Computed values

DFT-r2SCAN predicts that Y$_2$PtAl (#11) has a field gradient Vzz (Al) of 2.70 ×10²¹ V/m², a field gradient's asymmetry (Al) of 0.21, a quadrupole coupling size (Al) of 9.59 MHz and a highest NQR line (Al) of 2.85 MHz.

DFT-r2SCAN predicts that V4W3Rh (Pmmm) has a field gradient Vzz (Rh) of 9.49 ×10²¹ V/m² and a field gradient's asymmetry (Rh) of 0.31.

DFT-r2SCAN predicts that PbZrO3 (Pba2) has a field gradient Vzz (Pb) of -32.0 ×10²¹ V/m², a field gradient's asymmetry (Pb) of 0.25, a field gradient Vzz (Zr) of 3.67 ×10²¹ V/m², a field gradient's asymmetry (Zr) of 0.52, a quadrupole coupling size (Zr) of 15.6 MHz and a highest NQR line (Zr) of 4.47 MHz.

r2SCAN+rVV10 predicts that PrAsTe (#62) has a field gradient Vzz (As) of -28.4 ×10²¹ V/m², a field gradient's asymmetry (As) of 0.39, a quadrupole coupling size (As) of 213 MHz, a highest NQR line (As) of 109 MHz, a field gradient Vzz (Te) of 5.49 ×10²¹ V/m² and a field gradient's asymmetry (Te) of 0.18.